Yb₃Co (Pnma) by r2SCAN => Co spin moment magnitude (with SOC) 1.23 Bohr magnetons
Cu2PaF8 (I-42m) by r2SCAN => Cu spin moment magnitude (with SOC) 0.46 Bohr magnetons, net spin moment μS from a spin-orbit calculation 1.00 μB per formula unit
Li2BiPuO6 (R-3) by r2SCAN => Pu spin moment magnitude (with SOC) 1.11 Bohr magnetons
CrCoIrAl (F-43m) by r2SCAN => Cr spin moment magnitude (with SOC) 1.92 Bohr magnetons, Co spin moment magnitude (with SOC) 1.31 Bohr magnetons, net spin moment μS from a spin-orbit calculation 3.03 μB per formula unit
Ni5Pt2Cu2 (C2/m) by r2SCAN => Ni spin moment magnitude (with SOC) 0.78 Bohr magnetons, Pt spin moment magnitude (with SOC) 0.26 Bohr magnetons, net spin moment μS from a spin-orbit calculation 4.11 μB per formula unit
Ac₂U₂O₇ (Fd-3m) by r2SCAN+U => U spin moment magnitude (with SOC) 1.55 Bohr magnetons
Ba3Pt2ScO9 (P-3m1) by r2SCAN => Pt spin moment magnitude (with SOC) 0.00 Bohr magnetons, net spin moment μS from a spin-orbit calculation 0.00 μB per formula unit
LiPaI4 (C2/m) by r2SCAN+rVV10 => Pa spin moment magnitude (with SOC) 1.49 Bohr magnetons, net spin moment μS from a spin-orbit calculation 1.94 μB per formula unit
Pd₄Pt₂Ag (R-3m) by r2SCAN => Pd spin moment magnitude (with SOC) 0.21 Bohr magnetons, Pt spin moment magnitude (with SOC) 0.19 Bohr magnetons, net spin moment μS from a spin-orbit calculation 1.16 μB per formula unit
Tl₂Ac₂NpS₆ (C2/m) by r2SCAN+rVV10 => Np spin moment magnitude (with SOC) 2.79 Bohr magnetons
Tl₂PbTcBr₈ (P2/m) by r2SCAN+rVV10 => Tc spin moment magnitude (with SOC) 2.09 Bohr magnetons
Cs₂NpB₂O₇ (C2/c) by r2SCAN => Np spin moment magnitude (with SOC) 0.79 Bohr magnetons, net spin moment μS from a spin-orbit calculation 0.95 μB per formula unit